Computed values

Compound & Case & Functional & Remark & Result \\
\hline
TiN (100), bare & reaction [C4H9S]* + Mo(NMe2)4 → NMe2* + [C4H9S]Mo(NMe2)3 (Mo(NMe2)4 = tetrakis(dimethylamido)molybdenum) at a full inhibitor layer of butanethiol (bound by BuSH → C4H9S* + ½ H2; 5.6 per nm²), less one molecule per cell,, 1.78 nm² slab cell, gas phase at 10 Pa & transition-state theory on optB88-vdW//r²SCAN+rVV10 & not checked against measurements; from a constrained structure, not a true saddle; its electronic state is in doubt; the reference layer relaxed to a lower form; with estimated vibrations & Arrhenius activation energy referenced to the adsorbed state at 250 °C 3.96 eV; log10 of the rate constant from the adsorbed state in s⁻¹ at 250 °C -30.2; decadic logarithm of the reaction probability per incident molecule at 250 °C -40.7 \\
a 2-atom Ru cluster on Ru(0001), with a full layer of H in fcc hollows & lowest form found, including any reaction with the surface & RPBE & the same calculation in r2SCAN+rVV10 missed its lab check; it reacts with the surface, and a lower structure may well be missing & energy gain per atom on clustering of isolated adatoms (positive if clustering is favorable) 0.90 eV; E$_{form}$ per atom (vs. bulk metal) 1.73 eV; mean adsorption energy per atom relative to free atoms (positive = exothermic) 4.25 eV \\